Computed values

CCSD(T)//ωB97X-D3(BJ) gives electron-impact ion-pair formation from gas-phase SnCl2(C2H4) giving SnCl(C2H4)⁺ and Cl⁻ (remark: not checked against measurements) a thermochemical threshold energy at 0 K of 6.99 eV. LAK on r2SCAN geometries gives a Ga atom (neighbours O at 1.85 and 1.89 Å; H at 1.55 Å; nearest metal Zn at 2.69 Å; 1.55 Å from the defect) at an O vacancy holding one H (charge 0; as H on metal; the missing O was bonded to 1 In, 1 Ga and 1 Zn; nearest metals Ga at 1.6 Å, In at 1.8 Å, Ga at 2.6 Å, Ga at 3.5 Å and Ga at 3.6 Å) in InGaZnO4 in the amorphous phase (remark: not checked against measurements; a learned potential made the glass; the structure isn't a minimum in HSE06; the isotropic part lacks core polarization; this form is never the stable one in HSE06) an isotropic ⁶⁹Ga hyperfine coupling of -45.0 MHz, a principal ⁶⁹Ga hyperfine value (smallest in size) of 127 MHz, a principal ⁶⁹Ga hyperfine value (middle in size) of -127 MHz and a principal ⁶⁹Ga hyperfine value (largest in size) of -136 MHz. r²SCAN predicts that an O atom (bonded to 3 In and 1 Zn; 2.78 Å from the defect) at interstitial H (charge -1; as H on metal; nearest metals In at 1.9 Å, In at 2.0 Å, In at 2.7 Å, Zn at 2.9 Å and In at 3.2 Å) in amorphous oxide with a metal composition of In:Ga:Zn = 3:1:1 (remark: such values missed their lab check; a learned potential made the glass; usually not the lowest form at this charge; includes a lasting rearrangement of the glass) has a quadrupole coupling C_Q of ¹⁷O of -0.95 MHz and a field-gradient asymmetry η of 0.37. PBEsol with spin–orbit coupling + Landauer transport gives the Σ37 (610)[001] symmetric tilt grain boundary in bcc W (remark: the same calculation in r2SCAN missed its lab check) a specific resistance of 0.849 fΩ m², a mean electron reflection probability of 40.9 % and a Landauer conductance per area of 0.4817 ×10¹⁵ S/m². ωB97X-D3(BJ) gives gaseous AsOCl2 (name: dichlorooxoarsenic) a Hirshfeld charge on the As atom of 0.46 e, a Hirshfeld charge on the O atom of -0.30 e, a Hirshfeld charge on each Cl atom of -0.08 e, a Hirshfeld spin population on the As atom of 0.33, a Hirshfeld spin population on the O atom of 0.41 and a Hirshfeld spin population on each Cl atom of 0.13. GGA-PBEsol gives Sr3Hf2O7 in the Ruddlesden-Popper structure ((001) film at +2% biaxial strain, space group Cmc21, the ideal Ruddlesden-Popper cell's axes a ≤ b, single domain at 0 K and fixed strain) (remark: not checked against measurements; the cell is polar, so this may be a frozen ferroelectric's response) a permittivity between fields of ±1 MV/cm (normal to the film) of 16.7, a polarization induced by 1 MV/cm (normal to the film) of 1.39 μC/cm² and an energy density stored at 1 MV/cm (normal to the film) of 0.70 J/cm³. PBE0-D3(BJ)/SMD//B3LYP-D4 gives Si–O bond cleavage in Si(OH)2F-OSi(OH)3 (a cluster model of SiO2) by OH⁻ in aqueous solution (3 additional explicit water molecules, 1 M etchant, associative mechanism) (remark: this method missed its lab check) a Gibbs energy barrier at 25 °C (largest rise from the reactants or any minimum reached first) of 44.8 kJ/mol and a log10 of the Eyring rate per bond in s⁻¹ (25 °C, 1 mol/L of etchant) of 4.9. LC-ωPBE-D3(BJ)/SMD//B3LYP-D4 gives the aqueous cleavage of the Ge-Si bond of Ge(OSiH3)2(SiH3)-SiH3 (a cluster model of SiGe under its native oxide) by F⁻ (3 further explicit waters, etchant at 1 mol/L, associative path) (remark: this method missed its lab check; in ωB97M-V/SMD it lies below a neighboring minimum, so is no barrier from that side) a Gibbs energy of the third transition state relative to the separated reactants (H transfer, 25 °C) of 141.0 kJ/mol. rev-vdW-DF2 predicts that the elementary step *SiCl2I2 → *SiClI2 + *Cl on tetragonal-phase MoSi2(110) with mixed Mo/Si termination (remark: not checked against measurements) has a reaction energy (each species adsorbed separately) of -0.74 eV. HSE gives charge-compensated La-doped tetragonal ZrO2 (P42/nmc) with La on 12.5% of cation sites and vacancies on 3.12% of O sites (stress-free, Zr28La4O62 SQS supercell, one configuration) (remark: not checked against measurements; the tetragonal cell is distorted, and is tetragonal only on average) a shortest edge of the pseudocubic cell of 5.154 Å, a middle edge of the pseudocubic cell of 5.158 Å and a longest edge of the pseudocubic cell of 5.221 Å. CCSD(T) with measured sublimation enthalpies predicts that the reaction MoO2F2(g) + 3/2 HCHO(g) → Mo(s) + 3/2 CO2(g) + 1/2 H2O(g) + 2 HF(g) has a reaction enthalpy at 298 K of -1.45 eV. optB88-vdW//rev-vdW-DF2 gives cyclo[CH2CH2CH2CH2CH2]* → cyclo[CH2CH2CH2CH2CH]* + H* on Co(0001) (remark: the same calculation in rev-vdW-DF2 missed its lab check) an activation barrier from the adsorbed reactant of 0.92 eV and an energy of the transition state relative to the gas-phase reactant of 0.32 eV. GGA-PBEsol gives rutile TiO2 with 2 Y for Ti and 1 O vacancy in 8 formula units (lowest arrangement found, (101) film clamped to the lattice of SnO2, space group P1) (remark: not checked against measurements) a lowest zone-center optical phonon (23-atom cell, no LO-TO splitting) of 54 cm-1 and a highest zone-center optical phonon (23-atom cell, no LO-TO splitting) of 801 cm-1. r2SCAN+rVV10 predicts that a free-standing (111) film of 6 cation layers cut from polar orthorhombic (Pca21) HfO2 (polar axis c, bare) (remark: the same calculation in HSE06 missed its lab check; the k-mesh can miss a band edge) has an ionisation energy (from the bulk band edge, polarization's positive face) of 6.05 eV and an ionisation energy (from the bulk band edge, polarization's negative face) of 8.76 eV. r2SCAN+rVV10 gives wurtzite GaN containing 33.3 at.% lanthanum relative to total cations (stress-free, Ga32La16N48 SQS supercell, one configuration) a volume per cation site of 28.14 Å³, a c/a ratio of 1.609 and a mean internal parameter u of 0.3803. optB88-vdW//rev-vdW-DF2 gives Ni(iPr-amd)2 adsorbed on Al/Ni-terminated NiAl(110) precovered with 0.6 iPr-amd per nm² (1.64 nm² cell, iPr-amd: N,N'-diisopropylacetamidinate) (remark: the same calculation in rev-vdW-DF2 missed its lab check on clean surfaces) an adsorption energy (negative if bound) of -1.50 eV. ωB97M-V/C-PCM//B3LYP-D4 with no outer waters predicts that aqueous-phase ligand substitution ([Cu(C3H4N2)(H2O)2]⁺ + C3H4N2 → [Cu(C3H4N2)2]⁺ + 2 H2O) (ligand, in any protonation state: imidazole) (remark: the same calculation in ωB97M-V/SMD missed its lab check) has a log10 of the binding constant at 25 °C of 8.3. PBE0-D3(BJ)//ωB97X-D3(BJ) gives the gas-phase ion-pair formation e⁻ + HfCl3(OPh) → HfCl3⁺ + OPh⁻ + e⁻ (remark: not checked against measurements) a thermochemical threshold energy at 0 K of 10.07 eV. r2SCAN+rVV10 gives the reaction Si-C + NH3 → Si-NH2 + H-C of one molecule with one Si-C bond in H-free a-SiO_xC_y with 9 at.% C (cell composition Si42C10O64) (at one 1.96 Å bond picked for a low product, with the attacked Si bonded to 3 O and 1 C, and the leaving C to 4 Si at angles of 105°, 106° and 127° to the bond, in the product) (remark: the glass is a bond-switching model) a Bader charge of the attacked Si of 3.22 e, a Bader charge of the leaving C of -2.07 e, a Bader charge of the molecule's N of -1.70 e and a Bader charge of the transferred H of 0.06 e. PBE0-D3(BJ)//ωB97X-D3(BJ) predicts that the gas-phase dissociation AlMe2(GeH3) → AlMe(GeH3) + CH3 (remark: not checked against measurements) has a bond dissociation energy at 0 K of 3.31 eV. HSE06+D3(BJ) predicts that an O dangling bond (backed by three Hf) with added H near the interface of amorphous HfO2 on monolayer MoS2 (2.0 Å into the amorphous HfO2 from interface 1) (remark: one site in one model) has a net spin moment (charge state 0) of 0.00 μB. ωB97X-D3(BJ) gives the gas-phase silylation reaction ZnCl2 + SiHCl3 → Zn(SiCl3)Cl + HCl an activation entropy at 298 K and 1 bar (from separated reactants, singlet path) of -125.6 J/(mol K) and a zero-point contribution to the activation enthalpy (from separated reactants, singlet path) of -5.4 kJ/mol. LDA + Kubo-Greenwood on PBEsol geometries predicts that randomly distributed Al_Pt substitutional defects in Al3 Pt2 (P-3m1) (6.0 defects per 100 lattice sites, i.e. 15% of the Pt sublattice, static lattice, directionally averaged) (remark: not checked against measurements) has a residual resistivity of 74.8 μΩ cm and a residual resistivity per defect concentration of 12 μΩ cm per % of sites. HSE gives a Fe interstitial defect (Fe_i) in α-quartz silicon(IV) oxide (charge +2, spin 2, about C1 symmetry, nucleus: O with 2 Si at 1.64 to 1.68 Å and 1 Fe at 2.31 Å, 2.31 Å from the atom with the most spin) a principal ¹⁷O hyperfine value (smallest in size) of -6.77 MHz, a principal ¹⁷O hyperfine value (middle in size) of -7.03 MHz, a principal ¹⁷O hyperfine value (largest in size) of -11.8 MHz and a core-polarization part of the isotropic ¹⁷O hyperfine coupling of 0.64 MHz.